Simulation summary

post-reaction complex of the gas-phase silylation Hf(N(CH3)2)4 + Si2H6 → Hf(N(CH3)2)3(SiH3) + SiH3N(CH3)2, total electron spin 0 by ωB97X-D3(BJ) => scissile Hf–N bond distance 2.51 angstrom, hafnium-nitrogen bond order from Mayer analysis for the bond that the reaction breaks 0.24, interatomic distance for the Si–Si bond that undergoes cleavage 3.94 angstrom, Mayer BO for the Si-Si bond that undergoes cleavage 0.00, Hf-Si bond distance (bond that forms during the reaction) 2.73 angstrom, Mayer bond index of the Hf-Si bond that the reaction creates 0.94